Computed values

r²SCAN on HSE06 geometries run on InGaZnO4 (space group P2/m), complex formed by an In vacancy and a N dopant on an O site (V_In–N_O), Ga and Zn ordered in rows, charge +1, spin 1/2, on the In site with 6 O at a mean 2.19 Å and the O site with 1 Ga and 3 In at a mean 2.15 Å, about C1 symmetry, nucleus: Ga with 5 O at 1.86 to 2.11 Å, 2.95 Å from the atom with the most spin finished: ⁶⁹Ga quadrupolar coupling constant CQ = 27.0 MHz, local spin population from Voronoi analysis = 0.003 electrons
DD-PBE0 on HSE06 geometries run on α-GaN, complex formed by a Ga vacancy and a Mn dopant on a Ga site (V_Ga–Mn_Ga), charge -3, spin 2, about Cs symmetry, nucleus: Ga with 4 N at 1.93 to 1.96 Å, 3.27 Å from the atom with the most spin, mean of 2 alike (remark: may be spin-contaminated) finished: ⁶⁹Ga quadrupolar coupling constant CQ = -7.47 MHz, local spin population from Voronoi analysis = 0.006 electrons
PBEsol on HSE06 geometries run on beta-Ga2O3 (space group C2/m), Ga vacancy (V_Ga), charge +1, spin 1, on the Ga site with 4 O at a mean 1.84 Å, about C1 symmetry, nucleus: Ga with 6 O at 1.91 to 2.17 Å, 8.55 Å from the atom with the most spin (remark: a lower, rearranged state exists; the state is in doubt) finished: ⁶⁹Ga quadrupolar coupling constant CQ = 22.7 MHz, local spin population from Voronoi analysis = 0.000 electrons
r²SCAN on HSE06 geometries run on monoclinic ZrO2 (space group P21/c), Ga on Zr's site next to a vacancy of O, charge -2, spin 1/2, on the O site with 3 Zr at a mean 2.09 Å, about C1 symmetry, nucleus: Ga with 2 O at 1.93 to 2.14 Å, part of the defect, 2.99 Å from the atom with the most spin finished: ⁶⁹Ga quadrupolar coupling constant CQ = -49.2 MHz, local spin population from Voronoi analysis = 0.063 electrons
PBEsol on HSE06 geometries run on wurtzite AlN, complex formed by a N vacancy and a Ga dopant on an Al site (V_N–Ga_Al), charge +2, spin 1/2, about Cs symmetry, nucleus: Ga with 3 N at 1.89 to 1.90 Å, part of the defect and with the most spin finished: ⁶⁹Ga quadrupolar coupling constant CQ = 69.7 MHz, local spin population from Voronoi analysis = 0.209 electrons
r²SCAN on HSE06 geometries run on α-quartz SiO2, complex formed by a Ge dopant on a Si site and a Ga dopant on a Si site (Ge_Si–Ga_Si), charge 0, spin 1/2, about C1 symmetry, nucleus: Ga with 4 O at 1.75 to 2.01 Å, part of the defect, 2.01 Å from the atom with the most spin (remark: HSE06, which gave the structure, may spread the hole too far) finished: ⁶⁹Ga quadrupolar coupling constant CQ = 61.6 MHz, local spin population from Voronoi analysis = -0.010 electrons
DD-PBE0 on HSE06 geometries run on corundum (Al2O3), complex formed by a Mg dopant on an Al site and a Ga dopant on an Al site (Mg_Al–Ga_Al), charge +1, spin 1, about C1 symmetry, nucleus: Ga with 6 O at 1.90 to 2.06 Å, part of the defect, 4.86 Å from the atom with the most spin finished: ⁶⁹Ga quadrupolar coupling constant CQ = 9.98 MHz, local spin population from Voronoi analysis = 0.001 electrons